DFT results

We ran a search for surface states (r²SCAN+rVV10) on BeMg2Te4Zn (Pc) (remark: may differ on a face or cut of like energy) and found that its theoretical energy depth to which empty surface states extend into the bandgap is 0.21 eV, its theoretical extension of filled surface states into the gap from the valence band edge is 0.00 eV and its theoretical energy range of the band gap covered by surface states is 0.21 eV.

When RaAgAuGeS4 (P21212) is calculated with a search for surface states (r²SCAN), the theoretical energy depth to which empty surface states extend into the bandgap is 0.00 eV, the theoretical extension of filled surface states into the gap from the valence band edge is 0.00 eV and the theoretical energy range of the band gap covered by surface states is 0.00 eV.

We ran a search for surface states (r²SCAN+rVV10) on Be6Mg2Se5Te3 (P1) (remark: may differ on a face or cut of like energy) and found that its theoretical energy depth to which empty surface states extend into the bandgap is 0.08 eV, its theoretical extension of filled surface states into the gap from the valence band edge is 0.00 eV and its theoretical energy range of the band gap covered by surface states is 0.08 eV.

When O9Si4Sr (P321) is calculated with a search for surface states (r²SCAN) (remark: may differ on a face or cut of like energy; a learned potential puts a cut that couldn't be used 0.22 J/m² lower), the theoretical energy depth to which empty surface states extend into the bandgap is 0.05 eV, the theoretical extension of filled surface states into the gap from the valence band edge is 0.77 eV and the theoretical energy range of the band gap covered by surface states is 0.82 eV.

When Cu4ZrTe4 (I-42m) is calculated with a search for surface states (r²SCAN+rVV10), the theoretical energy depth to which empty surface states extend into the bandgap is 0.06 eV, the theoretical extension of filled surface states into the gap from the valence band edge is 0.00 eV and the theoretical energy range of the band gap covered by surface states is 0.06 eV.